DFT results

At the GGA-PBE level, tetragonal Mn2Fe3PtNi4 (space group P4mm) shows a magnetic moment per atom of 1.82 Bohr magnetons per atom.
At the GGA-PBEsol level, tetragonal FeMn2CSi (space group P4/mmm) shows a magnetic moment per atom of 0.41 Bohr magnetons per atom.
According to r²SCAN, orthorhombic CoPtB (space group Fmmm) has a magnetic moment per atom of 0.52 Bohr magnetons per atom.
At the PBE+D3(BJ) level, trigonal NbRe3S6Se2 (space group P3m1) (remark: doubtful) shows a magnetic moment per atom of 0.01 Bohr magnetons per atom.